Simulation summary

Task: estimate the rVV10 result for Sc2SnTe4 in R-3m, #166.
Answer: ΔHf -0.88 eV atom⁻¹

Task: estimate the PBE+U result for VMnFeO6 in P4_2nm, #102.
Answer: ΔHf -1.93 eV atom⁻¹

Task: estimate the PBE+D3(BJ) result for Sr5Ge3H in I4/mcm, #140.
Answer: ΔHf -0.61 eV atom⁻¹

Task: estimate the PBE result for ordered Ta1.5Nb0.5O5 in Pm, #6.
Answer: ΔHf -2.81 eV atom⁻¹